Computed values

According to r²SCAN+rVV10, TlSr6Ag3Te14 (P63/mcm) has a density of 6.13 g/cm³, an energy above competing phases of 16 meV/atom and a cohesive energy of 3.49 eV/atom.

At the r²SCAN+rVV10 level, AuHgTe$_5$ (R3m, no. 160) shows a density of 8.83 g/cm³, an energy above competing phases of 82 meV/atom, a cohesive energy of 2.43 eV/atom and a states at Fermi level of 0.47 per eV per atom.